Computed values

| Formula | Symmetry | Method | Remark | Result |
|---|---|---|---|---|
| Fe-1212 (Sr$_{2}$YCu$_{2}$FeO$_{7}$) | Ima2 | r2SCAN+U and HSE06 | signs depend on the cell's orientation | piezoelectric stress constant (e$_{15}$) 0.16 C m⁻²; piezoelectric stress constant (e$_{24}$) 0.01 C m⁻²; piezoelectric stress constant (e$_{31}$) 0.23 C m⁻²; piezoelectric stress constant (e$_{32}$) -0.12 C m⁻²; piezoelectric stress constant (e$_{33}$) -0.60 C m⁻² |
| CoGaTeO$_{6}$ | P4$_{2}$nm | r2SCAN+U | signs depend on the cell's orientation | piezoelectric stress constant (e$_{15}$) -0.17 C m⁻²; piezoelectric stress constant (e$_{31}$) -0.10 C m⁻²; piezoelectric stress constant (e$_{33}$) 0.09 C m⁻² |
| In2S3 | Imm2 | r2SCAN+rVV10 and r2SCAN | signs depend on the cell's orientation | piezoelectric stress constant (e$_{15}$) -0.07 C m⁻²; piezoelectric stress constant (e$_{24}$) 0.37 C m⁻²; piezoelectric stress constant (e$_{31}$) -0.16 C m⁻²; piezoelectric stress constant (e$_{32}$) 0.17 C m⁻²; piezoelectric stress constant (e$_{33}$) -0.05 C m⁻² |
| layered perovskite calcium pyroniobate | P2$_{1}$ | DFT (r2SCAN) | signs depend on the cell's orientation | piezoelectric stress constant (e$_{34}$) -0.39 C m⁻²; piezoelectric stress constant (e$_{36}$) -0.08 C m⁻² |